First-principles data

trigonal titanium niobium carbide (TiNbC) (No. 164), periodic 4/4 multilayer by MACE-MPA-0 (machine-learned potential) → formation enthalpy -0.6 eV per atom
Zr3Ta3Ir2 (R32) by r2SCAN → formation enthalpy -0.5 eV per atom
orthorhombic ordered InBr0.5Cl0.5 (No. 47), periodic 3/3 multilayer by r2SCAN (remark: doubtful: it includes the strain energy of another functional's geometry) → formation enthalpy -0.8 eV per atom
cubic TiTaRe4 intermetallic (No. 216) by TM (remark: doubtful: it includes the strain energy of another functional's geometry) → formation enthalpy -0.1 eV per atom
hexagonal scandium telluride (ScTe) (No. 194) by r2SCAN+D3(BJ)-ATM → formation enthalpy -1.4 eV per atom
orthorhombic titanium palladium silicide (TiPdSi) (No. 62) by AM05 (remark: doubtful: it includes the strain energy of another functional's geometry) → formation enthalpy -0.9 eV per atom
Pt2Mo-type MoNi2 by HSE06 → formation enthalpy 0.1 eV per atom
ScAlTe3 (Imm2), 1 + 1 superlattice by HSE06 → formation enthalpy -0.8 eV per atom
Sc2BiSb (P3m1), 2 + 2 superlattice by rVV10 (remark: doubtful: it includes the strain energy of another functional's geometry) → formation enthalpy -0.8 eV per atom
hexagonal cobalt molybdenum arsenide (CoMoAs2) (No. 194) by rSCAN (remark: doubtful: it includes the strain energy of another functional's geometry) → formation enthalpy -0.3 eV per atom
CsCl-type RuAl by r2SCAN → formation enthalpy -0.7 eV per atom; vs experimental value: formation enthalpy = -120 kJ/mol
tetragonal YNi2B2C (No. 139) by r2SCAN → formation enthalpy -0.6 eV per atom
triclinic ordered PbSi2.5Ge2.5 (No. 2), periodic 2/2 multilayer by r2SCAN-L (remark: doubtful: it includes the strain energy of another functional's geometry) → formation enthalpy 0.2 eV per atom
monoclinic zirconium titanium nickel silicide (ZrTi2NiSi4) (No. 6) by LAK (remark: doubtful: it includes the strain energy of another functional's geometry) → formation enthalpy -0.5 eV per atom
post-perovskite CaIrO3 by vdW-DF-cx (remark: doubtful: it includes the strain energy of another functional's geometry) → formation enthalpy -2.0 eV per atom
cubic lead titanium sulfide (PbTiS3) (No. 221) by TM (remark: doubtful: it includes the strain energy of another functional's geometry) → formation enthalpy -0.9 eV per atom
ZrTiPt2Si4 (Amm2), 1 + 1 superlattice by r2SCAN → formation enthalpy -0.8 eV per atom
monoclinic MgAl2Se2S2 (No. 5), periodic 1/1 multilayer by PET-OMAD-S (machine-learned potential) → formation enthalpy -1.1 eV per atom
SrGa3Al (I4mm) by r2SCAN → formation enthalpy -0.4 eV per atom
VRu2Zn (Fm-3m) by PET-OMat-S (machine-learned potential) → formation enthalpy -0.2 eV per atom
hexagonal ordered Hf0.5Zr0.5B2 (No. 191), periodic 2/2 multilayer by HSE06 → formation enthalpy -1.1 eV per atom
orthorhombic palladium lead sulfide (PdPbS) (No. 29) by r2SCAN → formation enthalpy -0.4 eV per atom
orthorhombic Ti2CdAu intermetallic (No. 25), periodic 3/3 multilayer by PBEsol → formation enthalpy -0.2 eV per atom
K2Rh2SeS3 (Cm) by PBEsol → formation enthalpy -0.8 eV per atom
trigonal V2Cr2GaSnC2 (No. 156), periodic 1/1 multilayer by PBEsol → formation enthalpy -0.3 eV per atom
orthorhombic zirconium cobalt germanide (ZrCoGe) (No. 62) by PBEsol → formation enthalpy -0.8 eV per atom
tetragonal yttrium gallium silicide (YGaSi2) (No. 123) by SevenNet-0 (machine-learned potential) (remark: doubtful: it relaxed to a cell whose proportions differ from the given one's by over 8%) → formation enthalpy -0.4 eV per atom
cubic Sr2Au intermetallic (No. 225) by HSE06 (remark: doubtful: it includes the strain energy of another functional's geometry) → formation enthalpy -0.4 eV per atom
rhombohedral palladium zinc oxide (PdZnO2) (No. 166) by MS-B86bl (remark: doubtful: it includes the strain energy of another functional's geometry) → formation enthalpy -0.6 eV per atom
CaCu2O3 (Pmmn) by TM (remark: doubtful: it includes the strain energy of another functional's geometry) → formation enthalpy -1.4 eV per atom
rhombohedral cesium potassium gold arsenide (CsK2Au3As2) (No. 166) by LDA (remark: doubtful: it includes the strain energy of another functional's geometry) → formation enthalpy -0.5 eV per atom
monoclinic ordered AgIn0.5Ga0.5O2 (No. 10), periodic 1/1 multilayer by HSE06 → formation enthalpy -1.2 eV per atom